Compound & Space group & Theory & Remark & Magnetic moment per atom [μB/atom] \\
\hline
CaNiGa$_3$ & Pm-3m, cubic & r²SCAN & - & 0.00 \\
Ca$_2$P & R-3m, rhombohedral & r²SCAN & the magnetic order is undecided & 0.25 \\
Mn$_2$HF$_3$ & P2/m, monoclinic & r2SCAN+U & - & 0.00 \\
Gd$_2$Mn$_2$Ni$_5$Cu$_3$ & Cmc2$_1$, orthorhombic & r²SCAN & - & 0.50 \\